With PBEsol, we obtain for silica (#15) ([010] axis strained by -4.5%, remaining dimensions unchanged) a mean NN distance of 1.617 Å, a minimum first-shell distance around O of 1.614 Å and a distance from O to its farthest first-shell neighbor of 1.625 Å.
With r²SCAN+D3(BJ), we obtain for AlB4N3As2 (Cm) (at 2 GPa) a distance from B to its farthest first-shell neighbor of 1.514 Å and a change in cell volume of -5.728 %.